When interstitial O in amorphous In-Ga oxide (In:Ga = 2:1) (at a site where it rests at charge 0 as a peroxide ion, with O bonded to Ga at 1.98 Å, In at 2.30 Å, In at 2.32 Å, and O bonded to Ga at 2.13 Å, In at 2.13 Å) is calculated with HISS (remark: a learned potential made the glass; not checked against measurements, and a related check on crystals missed; a single hole may be bound too weakly; one site in one model), the U_eff is -1.01 eV.

We ran rev-vdW-DF2 on an ordered monolayer of the amine C18H39N (R-NH2 → RNH2*, R = octadecyl) on pristine Cu(111) (4.55 × 10¹⁴ molecules/cm², 1 per cell) (remark: this kind of calculation missed its lab check; such changes were mostly too negative) and found that its work function shift relative to the uncoated surface is -2.80 eV.

We ran r2SCAN meta-GGA on GaN (P63mc) with Se on 2.08% of the N sites (9.2×10²⁰ cm⁻³) (periodic array of neutral dopants, at the undoped r2SCAN lattice) (remark: not checked against measurements) and found that its spin-orbit correction to the Fermi energy measured from the conduction band minimum of the undoped host with rigid bands at the same electron density is 0.000 eV.

We ran optB88-vdW//rev-vdW-DF2 on CH3C(CH2)CH2 adsorbed on the Mo(111) surface (remark: the same calculation in rev-vdW-DF2 missed its lab check) and found that its formation energy w.r.t. CH4(g) + H2(g) is 2.09 eV.

When the etch step (*Ge)(*GeH)(*Si)SiH + H2O(g) → (*Ge)(*GeH)SiH(OH) + *SiH (H2O breaking the Si-Si back bond) on (2×1)-reconstructed Si0.5Ge0.5(100) surface with each dimer atom terminated by one hydrogen atom (central Si, starting bonds to H/Si/Ge/Ge = 1.49/2.36/2.40/2.45 Å, dissociation of the 2.36 Å bond, 1.22 nm² per cell) is calculated with r2SCAN+rVV10 (remark: one random arrangement of the alloy), the out-of-plane dipole change per cell at the transition state (relative to the surface before reaction, positive outwards) is 0.22 e Å, the Hirshfeld charge at the saddle point on the O atom taking part in the reaction is -0.14 e, the Hirshfeld charge at the saddle point on the H atom taking part in the reaction is 0.08 e and the Δμ_⊥ per cell (initial surface → adsorbed products, outward positive) is 0.17 e Å.

When the reaction IrCl(CO)2* → IrCl(CO)* + CO* on Si-terminated IrSi(011) (axes b < a < c) is calculated with RPBE//rev-vdW-DF2, the transition-state energy relative to the adsorbed reactant is 0.77 eV.

We ran rev-vdW-DF2 on CH3C(O)O on Ir(111) with 9.7 preadsorbed O atoms per nm² (lateral cell area: 1.03 nm²) (remark: the layer rearranges into a higher form than its reference, and a lower one may exist; the search may have missed a lower arrangement of the layer) and found that its smallest bond length between O of the adsorbate and Ir of the surface is 2.10 Å, its r_max(C–H), adsorbate-internal bonds is 1.10 Å, its d_C–C of the adsorbed species is 1.50 Å and its r(C–O) within the adsorbate is 1.28 Å.

When a (001) superlattice of perovskite SrTiO3 and BaTiO3 (1 and 1 cation planes in turn, stress-free, space group Cm, pseudocubic axes a ≤ b, single domain at 0 K and fixed strain) is calculated with GGA-PBEsol (remark: the same calculation in r2SCAN+rVV10 missed its lab check; functionals disagree over twofold along one direction; the cell is polar, so this may be a frozen ferroelectric's response; omits the quantum motion that keeps real SrTiO3 non-polar), the minimum principal static relative permittivity is 63.5, the middle eigenvalue of ε_static is 129 and the largest eigenvalue of the static dielectric tensor is 146.

We ran scalar-relativistic r2SCAN on an isolated neutral Cu–Ir atom pair (projectile: Cu, target: Ir at rest, energy: lab frame, scattering: classical, potential: repulsive part, state: lowest found) (remark: not checked against measurements) and found that its nuclear stopping cross section at 133 eV is 211 eV Å², its nuclear stopping cross section at 399 eV is 415 eV Å², its nuclear stopping cross section at 1331 eV is 802 eV Å² and its nuclear stopping cross section at 3992 eV is 1360 eV Å².

We ran r2SCAN+rVV10 on tetragonal (P42/nmc) Hf0.5Zr0.5O2 with La on 6.25% of the cation sites and Ta on 6.25% of the cation sites (clamped to the polar phase's (001) plane at 0% biaxial strain, in its own lowest orientation, one quasi-random Hf14Zr14La2Ta2O64 cell) (remark: not checked against measurements; the tetragonal cell is distorted, and is tetragonal only on average) and found that its mean electronic dielectric constant is 4.91.

We ran HSE06 hybrid DFT on Pt substituting for Si in alpha-quartz SiO2 (charge 0, spin 1, about C2 symmetry, nucleus: O with 2 Si at 1.61 to 1.62 Å, 4.22 Å from the atom with the most spin, mean of 2 alike) and found that its smallest-magnitude principal value of the ¹⁷O hyperfine tensor is 1.08 MHz, its ¹⁷O principal hyperfine coupling constant (middle by magnitude) is 1.18 MHz, its largest-magnitude principal value of the ¹⁷O hyperfine tensor is -3.49 MHz and its core-polarisation term of the isotropic ¹⁷O HFCC is 1.21 MHz.

When an O atom (bonded to 2 In and 1 Ga; 2.79 Å from the defect) at an O vacancy holding two H (charge +2; as one H on metal and a hydroxyl; the missing O was bonded to 4 In; nearest metals In at 2.1 Å, In at 2.3 Å, In at 2.6 Å, In at 2.6 Å and In at 3.3 Å) in amorphous In-Ga-Zn-O (In:Ga:Zn = 4:2:3) is calculated with HSE06 on r2SCAN geometries (remark: such values missed their lab check; a learned potential made the glass), the C_Q(¹⁷O) is 5.37 MHz.